| compound | symmetry | system | method | remark | result | experimental value |
|---|---|---|---|---|---|---|
| Mo4GaGeC2 | P-6m2 | - | DFT-PBEsol | - | enthalpy of formation -0.18 eV per atom | - |
| HgZn4S4Se | Imm2 | - | DFT-HSE06 | - | calculated minimum direct band gap 2.131 eV | - |
| SnHgS2 | P3m1 | - | DFT-r2SCAN | doubtful: it relaxed to a cell whose proportions differ from the given one's by over 8% | electron effective mass 0.54 m₀ | - |
| In3Ga3AlP7 | R3m | - | DFT-r2SCAN | without LO-TO splitting | ω_max(Γ) 449 cm-1 | - |
| Hf6Ag5Au | Cmm2 | - | DFT (LDA) | - | density of states N(E) averaged over approximately E_F ± 0.4 eV 0.511 states/eV per atom | - |
| BaHfPb2O6 | P4mm | - | DFT-HSE06 | - | lowest ω_opt(Γ) (< 0 if imaginary) -94.82 cm-1 | - |
| LuCuGe | P63/mmc | - | DFT-HSE06 | - | density of states N(E) averaged over approximately E_F ± 0.2 eV 0.174 states/eV per atom | - |
| Mg3SnS4 | P4/mmm | - | DFT-r2SCAN | - | ρ 3.376 g/cm^3; nearest-neighbor distance averaged over all atoms 2.589 angstrom; cell length a 3.837 angstrom; lattice parameter c 10.69 angstrom; mean distance d_avg of the 6 nearest atoms from the Mg site 2.684 angstrom | - |
| MgZrN2 | R-3m | P = 15 GPa | DFT-r2SCAN | - | relative volume change -6.629 % | - |
| Rb3RhH6 | Fm-3m | ε_[110] = -0.8%, uniaxial | DFT-HSE06 | - | calculated band-gap energy 4.59 eV | - |
| ScMo5 | P4/mmm | - | HSE03 | - | calculated band-gap energy 0.00 eV | - |
| SrNb2O6 | Pbam | - | DFT-PBEsol | - | ε(0) 53.3 | SrNb2O6 (P21/c): static permittivity = 20.1 (ceramic, at 6.5 GHz) |